InF3(01-12), reaction In* + 3 F* + 2 PEt3(g) → In vacancy + InF3(PEt3)2(g) at a top In atom (originally bonded to 6 F), 1.17 nm² cell | r2SCAN+rVV10 (remark: not checked against measurements) | overall reaction energy per atom removed 1.92 eV
single Cu adatom at an A step (with a square microfacet) of Pd(111) | RPBE (remark: the same calculation in r2SCAN+rVV10 missed its lab check on metal adatoms; the slab's magnetism may be an artefact) | adsorption energy at the step's foot, from the free atom (negative if bound) -3.038 eV
tetragonal GeO2, substitutional mercury impurity at the germanium site (Hg(Ge)), charge +1, spin 1/2, about D2h symmetry, nucleus: Hg with 6 O at 2.00 to 2.08 Å, part of the defect and with the most spin | HSE06 (remark: the isotropic part lacks core polarization) | isotropic ¹⁹⁹Hg hyperfine coupling a -1054 MHz | axial ¹⁹⁹Hg hyperfine coupling b (A∥ = a + 2b) 140 MHz
elementary step Al(Me-AMD)Cl* → Al(Me-AMD)* + Cl* over the Al–Ru-terminated (110) surface of RuAl, Me-amd: N,N'-dimethylacetamidinate | optB88-vdW//rev-vdW-DF2 (remark: the same calculation in rev-vdW-DF2 missed its lab check) | activation barrier from the adsorbed reactant 0.20 eV
perovskite CaTiO3 with 2 In substituting for Ti and 1 O vacancy per 8 formula units, minimum-energy configuration among those sampled, fully optimized, P1 symmetry, a ≤ b ≤ c in pseudocubic notation | LDA (remark: the same calculation in r2SCAN+rVV10 missed its lab check; the cell is polar, so this may be a frozen ferroelectric's response) | soft-mode frequency along a 103 cm-1 | soft-mode frequency along b 109 cm-1 | soft-mode frequency along c 67 cm-1 | soft-mode share of the ionic permittivity along a 0.11 | soft-mode share of the ionic permittivity along b 0.27 | soft-mode share of the ionic permittivity along c 0.18
tetragonal AsNb (I41md, no. 109), self-supporting film (orientation (112), thickness 1.13 nm), thickness: 10 atomic layers, non-equivalent faces, top termination: Nb, top-side adsorbate: F (ordered, 3.2 atoms/nm²), T = 300 K, J ∥ [1-10] | r²SCAN (remark: not checked against measurements; magnetic here, unlike the bulk, perhaps spuriously; functionals differ widely on its moments; very sensitive to the Fermi level) | ballistic conductance per width 0.943 G₀/nm | ballistic conductance per cross-sectional area 0.0645 ×10¹⁵ S/m² | ratio to the bulk's ballistic conductance per area 1.15 | ratio to the bulk's conductivity (at the same constant relaxation time) 0.500 | share of the ballistic conductance in the majority spin channel 90 % | ratio to the clean film's ballistic conductance (along the same crystal direction) 1.33
aqueous-phase [Ru(C2H8N2)2(H2O)2]2+, octahedral, singlet, ligand bound by 4 amine N; ligand, in any protonation state: ethylenediamine | ωB97M-V/SMD//B3LYP-D4 with no outer waters | HOMO energy -7.728 eV | LUMO energy (may be a diffuse state) 0.592 eV | continuum solvation energy -779.6 kJ/mol | dipole moment (about the center of mass) 3.16 D
ZrSiO4 (I41/amd), La on Zr's site next to Y on Zr's site, charge 0, spin 1, about C1 symmetry, nucleus: Zr with 8 O at 2.05 to 2.30 Å, 2.12 Å from the atom with the most spin | HSE06 (remark: the defect's images may have set the spin's place) | quadrupole coupling eQVzz/h of ⁹¹Zr -22.9 MHz | field-gradient asymmetry η 0.70 | net spin on the atom (in its Voronoi cell) -0.013 electrons | net s spin on the atom (in its PAW sphere) -0.002 electrons | net p spin on the atom (in its PAW sphere) -0.001 electrons | net d spin on the atom (in its PAW sphere) -0.010 electrons